B3Al2P5 (Cm), Ti substituting for Al (site 1 of 2), 1 in 6 | DFT (LDA) (remark: doubtful: it includes the strain energy of another functional's geometry) | energy of substitution -0.02 eV
MgAl<sub>4</sub> (P-1), point defect Zn<sub>Mg</sub>, 1 in 7 | PBE+D3(BJ) | electronic DOS in a window of about ±0.4 eV centered on the Fermi energy 0.377 states/eV per atom
chalcopyrite AgInSe<sub>2</sub>, (110) surface plane, 6.6 Å film | PBE+D3(BJ) | E<sub>vac</sub> − E<sub>VBM</sub> 5.65 eV
Mg<sub>2</sub>Zn<sub>2</sub>TeSe<sub>3</sub> (R3m) | PW91 (remark: doubtful: it includes the strain energy of another functional's geometry) | alloy formation enthalpy from the R3m parent compounds MgZnSe<sub>2</sub> and MgZnTe<sub>2</sub> 42.83 meV atom⁻¹
ZrCl (R-3m), 2D form, 2 layers | DFT-r2SCAN (remark: doubtful) | electronic DOS in a window of about ±0.2 eV centered on the Fermi energy 0.211 states/eV per atom
RhNiAs (P4/nmm), (100) surface, 5.3 Å film | DFT-r2SCAN (remark: doubtful) | electronic DOS in a window of about ±0.2 eV centered on the Fermi energy 0.594 states/eV per atom
Cu2InAlO4 (C2/m), (010) surface, 6.1 Å film | DFT-PBE | E<sub>vac</sub> − E<sub>CBM</sub> 4.24 eV
Sn2S3Se (Cm) | PBE+D3(BJ) | volume 23.3 Å3/atom
Ge2SeTe (Cm), neutral Te-on-Se antisite (site 2 of 3), 36-atom cell, from the pure elements | DFT-PBEsol | defect formation energy 0.37 eV
ordered PdSi<sub>0.5</sub>Ge<sub>0.5</sub> (Pmc2<sub>1</sub>) | PET-OMAD-S (machine-learned potential) | Voigt–Reuss–Hill shear modulus 52.40 GPa | Hill Young's modulus E<sub>H</sub> 140.5 GPa | frequency of the highest optical mode at Γ in the computed cell 344.1 cm^-1 | alloy formation enthalpy from the Pnma parent compounds PdGe and PdSi 13.57 meV atom⁻¹ | Poisson's ratio from the Hill-averaged bulk and shear moduli 0.341 | polycrystalline P-wave velocity 5.024 km/s
PdAg3 (P-6m2) | DFT-r2SCAN | formation enthalpy -0.03 eV atom⁻¹
CaMoO<sub>4</sub> (I4<sub>1</sub>/a), (001) surface plane, 11.1 Å film | PET-OMat-S (machine-learned potential) | surface energy γ 0.38 J m⁻²
HfTiNbN<sub>3</sub> (Imm2), point defect V<sub>Hf</sub><sup>0</sup>, 30-atom cell, from the pure elements | DFT-r2SCAN (remark: doubtful: it includes the strain energy of another functional's geometry) | defect formation energy 1.88 eV
SnSTe (P3m1), point defect Te<sub>S</sub><sup>0</sup> (site 1 of 2), 24-atom cell, from the pure elements | DFT (LDA) | defect formation energy 0.58 eV
Pb3GeSn2 (Imm2), (010) surface, 7.0 Å film | DFT-r2SCAN | WF 4.65 eV
wurtzite AlN (P63mc), (10-10) surface, 10.7 Å film | DFT (LDA) | surface energy γ 2.49 J m⁻²